{"compound": "Ga3Sb2N", "space_group": "Cmc21", "method": "PET-OMAD-S (machine-learned potential)", "enthalpy of mixing ΔH_mix from the P63mc end members GaN and GaSb [meV atom⁻¹]": 163.2}